Calculated properties

Compound; Functional; Remark; Result
film of monoclinic ZrSe₃(001) on hexagonal CuScO₂(112̄0); r²SCAN+rVV10; -; "work of separation 0.458 J/m²; shortest distance across 2.93 Å; interface dipole 0.386 eV"
film of tetragonal LuPO₄(100) on tetragonal CuInSe₂(101); r²SCAN+rVV10; -; "work of separation 0.336 J/m²; shortest distance across 2.26 Å; interface dipole 0.0268 eV"
film of rhombohedral Ni₃S₂(213̄1) on rhombohedral SrZrN₂(101̄4); r²SCAN+rVV10; this method failed a lab check: work of separation; work of separation 0.785 J/m²
film of tetragonal MnGa(001) on tetragonal NaMgAs(001); r²SCAN+rVV10; this method failed a lab check: work of separation; work of separation 0.556 J/m²
Au(001)/KTaO₃(110) (cubic perovskite structure); r²SCAN+rVV10; this method failed a lab check: a work of adhesion's change between two substrates; "work of separation 0.650 J/m²; work of adhesion (at most twice the metal's surface energy) 0.652 J/m²; contact angle 122 degrees"
film of body-centered tetragonal In(101) on orthorhombic Nb₃B₄(001), fit 4; r²SCAN+rVV10; -; "work of separation 3.18 J/m²; shortest distance across 2.81 Å; contact potential -0.0616 eV"
film of scheelite-type ZrGeO₄(001) on tetragonal Zr₃GeO₈(001); r²SCAN+rVV10; -; "work of separation 3.13 J/m²; shortest distance across 2.17 Å; interface dipole -0.120 eV"
R-3c TeO3(11-20) on F-43m InP(110); r²SCAN+rVV10; -; "work of separation 2.77 J/m²; shortest distance across 1.57 Å; interface dipole 3.23 eV"
film of orthorhombic YGe(010) on 1T-PtTe₂(0001), fit 2; r²SCAN+rVV10; -; "work of separation 1.25 J/m²; shortest distance across 2.97 Å; contact potential -1.93 eV"
film of cubic ZnSe(110) on orthorhombic BaTiO₃(010), fit 3; r²SCAN+rVV10; -; "work of separation 0.746 J/m²; shortest distance across 1.95 Å; interface dipole 1.08 eV"
film of fcc Pt(111) on orthorhombic Ni₂Ge(001), fit 4; r²SCAN+rVV10; -; "work of separation 4.10 J/m²; shortest distance across 2.41 Å; contact potential 0.967 eV"
film of rhombohedral RbTbS₂(101̄4) on tetragonal BaTiO₃(210); r²SCAN+rVV10; -; "work of separation 1.40 J/m²; shortest distance across 2.28 Å; interface dipole -0.187 eV"
film of cubic Mg₃NF₃(100) on cubic GaAs(100), fit 2; r²SCAN+rVV10; -; "work of separation 1.04 J/m²; shortest distance across 1.99 Å; interface dipole -1.94 eV"
film of rhombohedral Bi₂Te₂Se(0001) on cubic CdSe(111)A; r²SCAN+rVV10; -; "work of separation 0.350 J/m²; shortest distance across 3.18 Å; interface dipole -0.393 eV"
film of Mn5Si3-type Y₅Si₃(0001) on fcc Au(100), fit 4; r²SCAN+rVV10; -; "work of separation 3.69 J/m²; shortest distance across 2.49 Å; contact potential -2.77 eV"
film of TiSi₂(001) [Fddd] on tetragonal MgSiAs₂(110); r²SCAN+rVV10; this method failed a lab check: work of separation; work of separation 1.42 J/m²